Computed values

TlPbLaF6 (space group Imm2) by DFT-r2SCAN -> mass density 6.78 g/cc, signed distance to the hull of all other phases (positive above) 39 meV/atom
YBi<sub>2</sub>O<sub>4</sub>I (space group P4/mmm, no. 123) by r2SCAN+D4 -> mass density 7.92 g/cc, signed distance to the hull of all other phases (positive above) -63 meV/atom
TaS<sub>2</sub>Cl<sub>2</sub> (space group C2/m, no. 12) by r2SCAN+rVV10 -> mass density 4.17 g/cc, signed distance to the hull of all other phases (positive above) 140 meV/atom, cohesive energy 4.54 eV/atom
Y<sub>3</sub>CuAg<sub>2</sub>In<sub>3</sub> (space group P-62m, no. 189) by DFT-PBEsol -> mass density 7.60 g/cc, total DOS at the Fermi energy 0.41 per eV per atom
BaLa<sub>3</sub>Te<sub>4</sub> (space group Pm-3m, no. 221) by r2SCAN+rVV10 -> mass density 6.22 g/cc, signed distance to the hull of all other phases (positive above) 57 meV/atom, cohesive energy 4.97 eV/atom, total DOS at the Fermi energy 0.56 per eV per atom
CeNiSn (space group Pnma, no. 62) by DFT-r2SCAN -> mass density 8.13 g/cc, cohesive energy 4.59 eV/atom, total DOS at the Fermi energy 1.072 per eV per atom
Li<sub>2</sub>PtGa (space group F-43m, no. 216) by DFT-PBE -> mass density 8.28 g/cc, signed distance to the hull of all other phases (positive above) -124 meV/atom, cohesive energy 3.50 eV/atom, total DOS at the Fermi energy 0.35 per eV per atom
MgBe<sub>2</sub>O<sub>3</sub> (space group Cmc2<sub>1</sub>, no. 36) by DFT-r2SCAN -> mass density 3.06 g/cc, signed distance to the hull of all other phases (positive above) 56 meV/atom, cohesive energy 5.89 eV/atom